Calculated properties

| compound | space group | theory | effective mass m_n* for electrons 2° away from the c axis [mₑ] | effective electron mass in the b direction [mₑ] | electron effective mass m* along a direction tilted 2° from the reciprocal axis a* [mₑ] |
|---|---|---|---|---|---|
| monoclinic KTl5Cl6 | C2/m | r²SCAN+rVV10 | 0.42 | 0.44 | 0.46 |